Simulation summary

At the r2SCAN molecular dynamics level, the recoil ejection of HfF from the surface of a-HfO2 with F (reconstructed) (E_kick = 26.12 eV away from the surface along its normal, on HfF as a whole incl. bridging ligands, single run, 4 Hf-O, 2 Hf-F and 1 F-Hf anchoring bonds, Hf 3.49 Å below the topmost atom, 1.19 nm² cell, 0 K, fragment tracked as kicked atoms with attached ligands, dissociated ones removed) (remark: a learned potential made the glass) shows a magnetic moment within the departing fragment's atomic spheres (at 10.21 fs) of 0.00 μB, a magnetic moment within the departing fragment's atomic spheres (at 21.59 fs) of 0.00 μB, a magnetic moment within the departing fragment's atomic spheres (at 33.96 fs) of 0.00 μB, a magnetic moment within the departing fragment's atomic spheres (at 47.51 fs) of 0.00 μB, a magnetic moment within the departing fragment's atomic spheres (at 60.82 fs) of 0.00 μB and a magnetic moment within the departing fragment's atomic spheres (at 77.79 fs) of 0.00 μB.